With PBE+D3, we obtain for a sheet of 4H-SnS2 (P63mc) (2 layers) a computed direct band gap of 1.618 eV. Experimentally, bulk SnS2 (CdI2 type (C6), P-3m1) has a smallest direct gap of 2.88 eV (direct transition, optical absorption). With DFT (PBE), we obtain for NiCoSi4(11-20) surface (R-3m, rhombohedral) (film thickness 7.6 Å) a WF of 4.94 eV. Calculations on a neutral O interstitial in β-MoB2 (R-3m) (24-atom cell) with DFT (PBEsol) yield an electronic density of states near the Fermi level (within about 0.4 eV) of 0.227 states/eV per atom. With rev-vdW-DF2, we obtain for a Vac_Ge (q = 0) center (next to 3 Ge and 1 Si) in GeSi2 (C2/m, monoclinic) (Ge-rich case, periodic cell with 72 atoms) (remark: doubtful: it includes the strain energy of another functional's geometry) an E_f of 2.08 eV. With PBEsol+D3(BJ), we obtain for wurtzite indium antimonide(10-10) surface (film thickness 4.0 Å) an ionization potential (IP) of 4.83 eV. Experiment gives InSb (F-43m) an ionisation energy of 4.8 eV (photoemission threshold). Calculations on a Sb_Te center in PtTe (R-3m, rhombohedral) (1 of 14 replaced) with rev-vdW-DF2 (remark: doubtful) yield a substitution energy of 0.12 eV. Calculations on the (010) surface of SnGeO4 (Cmmm) (13.1 Å film) with PBE+D3(BJ) (remark: doubtful: it includes the strain energy of another functional's geometry) yield a surface energy per unit area of 1.24 J/m2. With SevenNet-l3i5 (machine-learned potential), we obtain for K2NaLiTa4O12 (Amm2) a compression modulus of 151 GPa.